Calculations on FeAl2Si [P63/mmc] with hybrid DFT (HSE06) yield a ΔH_f of -0.05 eV/atom.
With hybrid DFT (HSE06), we obtain for Li2Al [Cmcm] a ΔH_f of -0.19 eV/atom.
Calculations on Nb₃C₂ [P4/mbm, tetragonal] with DFT (r2SCAN) yield a ΔH_f of -0.29 eV/atom.
With BLYP, we obtain for KRhS2 [R-3m] (remark: doubtful: it includes the strain energy of another functional's geometry) a ΔH_f of -0.85 eV/atom.
With DFT (r2SCAN), we obtain for CsLaS₂ [R-3m, rhombohedral] a ΔH_f of -2.19 eV/atom.
With r²SCAN-L, we obtain for NbZr₄Zn₃ [P4/mmm, tetragonal] a ΔH_f of -0.19 eV/atom.
With PBEsol+D3, we obtain for Ga2AlSb3 [C222] (remark: doubtful: it includes the strain energy of another functional's geometry) a ΔH_f of -0.12 eV/atom.
Calculations on ordered W₀.₇₅Mo₀.₂₅C [P-6m2, hexagonal] with WC (remark: doubtful: it includes the strain energy of another functional's geometry) yield a ΔH_f of -0.24 eV/atom.
Calculations on Ti₆Al₂C [Fm-3m, cubic] with r²SCAN+D3(BJ) yield a ΔH_f of -0.48 eV/atom.
Calculations on SrHg₂Sn₂ [I4/mmm, tetragonal] with DFT (r2SCAN) yield a ΔH_f of -0.33 eV/atom.
Calculations on Fe2Pd2Al [R-3m] with hybrid DFT (HSE06) yield a ΔH_f of -0.52 eV/atom.
With vdW-DF3-opt2, we obtain for Sc4Au6CuAg [I4mm] a ΔH_f of -0.74 eV/atom.
With PET-MAD-S 1.6+D3(BJ) (machine-learned potential), we obtain for CdGaAlSSe3 [P1] a ΔH_f of -0.91 eV/atom.
With r²SCAN+D3(BJ), we obtain for HgMg₃S₃Se [R3m, rhombohedral] a ΔH_f of -1.29 eV/atom.
With PET-OMat-S (machine-learned potential), we obtain for ordered FeSi₀.₇₅Ge₀.₂₅ [Im-3m, cubic] a ΔH_f of -0.34 eV/atom.
With AM05, we obtain for Pb₅Ge₂S₅Se₂ [R3m, rhombohedral] a ΔH_f of -0.41 eV/atom.
Calculations on SnMoS4 [R3m] with optB88-vdW yield a ΔH_f of -0.67 eV/atom.
Calculations on TaZnAl₂ [I4/mmm, tetragonal] with BEEF-vdW yield a ΔH_f of -0.18 eV/atom.
With DFT (PBEsol), we obtain for La3Tl2Zn [P-3m1] a ΔH_f of -0.38 eV/atom.
Calculations on La3H2FCl6 [Cm] with r²SCAN+D3(BJ) yield a ΔH_f of -2.57 eV/atom.
Calculations on ScInZr₄N₆ [C2/m, monoclinic] with PET-OMat-S (machine-learned potential) yield a ΔH_f of -1.46 eV/atom.
Calculations on Rb2Te5 [C2/m] with AM05 (remark: doubtful: it includes the strain energy of another functional's geometry) yield a ΔH_f of -0.52 eV/atom.
Calculations on Ta2WV2C5 [P3m1] with hybrid DFT (HSE06) (remark: doubtful: it includes the strain energy of another functional's geometry) yield a ΔH_f of -0.16 eV/atom.
Calculations on NbSi [Pnma] with DFT (PBEsol) yield a ΔH_f of -0.63 eV/atom.
Calculations on YZrCu₂Ga₂ [P-6m2, hexagonal] with r²SCAN-L yield a ΔH_f of -0.51 eV/atom.
With PET-OMAD-S (machine-learned potential), we obtain for Li₂MgSnSe₄ [I-4, tetragonal] a ΔH_f of -0.92 eV/atom.
With hybrid DFT (HSE06), we obtain for Cu₂In₂Sn [P-3m1, trigonal] (remark: doubtful: it includes the strain energy of another functional's geometry) a ΔH_f of 0.06 eV/atom.
With optB88-vdW, we obtain for Lu₂NbVO₈ [I-4, tetragonal] (remark: doubtful: it includes the strain energy of another functional's geometry) a ΔH_f of -3.39 eV/atom.
Calculations on K₂NaSb [F-43m, cubic] with DFT (r2SCAN) yield a ΔH_f of -0.55 eV/atom.
With r²SCAN+D3(BJ), we obtain for TaNTe [R-3m] a ΔH_f of -0.90 eV/atom.
With revTPSS, we obtain for Ti₂NbGe₂Si₄ [C222, orthorhombic] a ΔH_f of -0.66 eV/atom.
Calculations on MgPtPdSn [F-43m, cubic] with DFT (LDA) yield a ΔH_f of -0.68 eV/atom.